First-principles data

Crystal  System  Functional  Remark  E_ads before reaction (negative = bound) [eV]
α-cristobalite SiO₂(101) surface with 4.9 single silanol groups/nm²  reaction O-Ta(NMe2)4* + NH2 → O-Ta(NMe2)3(NMeCH2)* + NH3 (hydrogen abstraction by a radical; following O-H* + Ta(NMe2)5 → O-Ta(NMe2)4* + HNMe2; the grafted Ta is bonded to one O of the surface), simulation cell of area 1.63 nm²  HSE06-D3(BJ)//r²SCAN+rVV10  not checked against measurements; no other adsorption site was searched  -0.08